{"formula": "ZnInGaO4", "sg": "R3m", "case": "Au on In's site, ordered model, charge +2", "xc": "DFT-PBEsol", "remark": "its small supercell probably lowers the symmetry", "on-site spring constant k_min of gold in the most compliant direction [eV/Å²]": 34.9, "Au self-force constant in the principal direction of intermediate stiffness [eV/Å²]": 44.6, "on-site IFC of Au (stiffest axis) [eV/Å²]": 44.7}